{"formula": "interstitial H in amorphous InGaZnO4 of low density (5.53 g/cm³)", "case": "168-atom sample no. 8", "xc": "DD-PBE0", "remark": "a learned potential made the glass; not checked against measurements", "+1/-1 charge-state transition level measured downward from the CBM (each charge at its preferred site, non-hydride configurations excluded at -1) [eV]": -0.28, "+1/-1 transition level depth below the conduction band edge, from the global-minimum site of each charge state [eV]": 0.11}